compound	case	method	remark	E(pre-reaction complex) − E(surface) − E(gas-phase reactant) [eV]	final-state energy with the by-product desorbed, referenced to the isolated reactants [eV]	ΔE from infinitely separated reactants to infinitely separated products for the best of the sites tested [eV]	reaction energy ΔE from non-interacting reactants to adsorbed products, desorption not included [eV]	desorption energy E<sub>des</sub> of the gaseous product [eV]
α-cristobalite SiO<sub>2</sub>(101) surface with 4.9 single silanol groups/nm²	reaction Zr-O-H* + ZrCl4 → Zr-O-ZrCl3* + HCl (next cycle's ligand exchange; following O-H* + ZrCl4 → O-ZrCl3* + HCl and then O-ZrCl3* + H2O → O-ZrCl2(OH)* + HCl and then O-ZrCl2(OH)* + H2O → O-ZrCl(OH)2* + HCl and then O-ZrCl(OH)2* + H2O → O-Zr(OH)3* + HCl; the grafted Zr is bonded to one O and one OH of the surface), periodic cell with a 1.63 nm² cross section	r2SCAN+rVV10	not checked against measurements	-1.97	-0.46	-0.72	-0.82	0.37